Hf3Au2 [#129] by r2SCAN meta-GGA => volume 20 Å³/atom
GdMgPtPb [#216] by r2SCAN+rVV10 => formation energy from the elements -0.5 eV per atom
Na2H2S3O10F2 [#18] by r2SCAN+rVV10 => volume 13 Å³/atom
GeSi2O6 [#122] by r2SCAN meta-GGA => theoretical electronic band gap 5.9 eV